Calculations on LaIr3Si2 [Imma] with r2SCAN yield a C11 of 383 GPa, a C12 of 130 GPa, a C13 of 140 GPa, a C22 of 369 GPa, a C23 of 106 GPa and a C33 of 363 GPa.
Calculations on N4NbScTi2 [P2/m] with r2SCAN yield a principal EFG component V_zz at the Sc site of -0.57 ×10²¹ V/m², an EFG asymmetry (Sc) of 0.32, a magnitude of C_Q(Sc) of 3.03 MHz, a max. NQR freq. (Sc) of 0.643 MHz, a principal EFG component V_zz at the Nb site of -1.53 ×10²¹ V/m² and an EFG asymmetry (Nb) of 0.92.
With r2SCAN, we obtain for BaAu4Al [C2/m] an interband part of Im ε(ω) at a photon energy of 0.5 eV of 63, an interband part of Im ε(ω) at a photon energy of 0.75 eV of 52, an interband part of Im ε(ω) at a photon energy of 1 eV of 38, an interband part of Im ε(ω) at a photon energy of 1.25 eV of 29, an interband part of Im ε(ω) at a photon energy of 1.5 eV of 24 and an interband part of Im ε(ω) at a photon energy of 2 eV of 16.
Calculations on Cu4PdPt15 [P4/mmm] with r2SCAN yield a bare Drude plasma energy of 5.30 eV, a minimum principal-axis bare plasma energy ħω_p,min of 4.84 eV, a plasmonic FOM (−Re ε/Im ε) at 633 nm of 0.92, a total solar absorptance of an opaque surface of 22 %, a T_lum (film thickness 10 nm) of 19 % and a width of the hyperbolic region of 0.00 eV.
Calculations on Pa2InSb3 [P-4m2] with r2SCAN+rVV10 yield a mean Bader basin volume V_Bader of Pa of 22.9 Å^3, a mean Bader basin volume V_Bader of In of 22.9 Å^3 and a mean Bader basin volume V_Bader of Sb of 30.7 Å^3.
With r2SCAN, we obtain for Nb10O47Sr22 [P1] an energy above the ground-state hull of 57 meV atom⁻¹, an E_coh per atom of 6.12 eV atom⁻¹ and a ρ of 4.90 g/cm^3.
With r2SCAN, we obtain for ZrRuPt2 [P4/mmm] a shortest Pt–Pt distance of 2.78 Å and a minimum zirconium–ruthenium bond distance d_min of 2.78 Å.
Calculations on CrMoTaW [F-43m] with r2SCAN yield a mean Bader basin volume V_Bader of Ta of 14.7 Å^3, a mean Bader basin volume V_Bader of W of 17.8 Å^3, a mean Bader basin volume V_Bader of Mo of 16.1 Å^3 and a mean Bader basin volume V_Bader of Cr of 12.0 Å^3.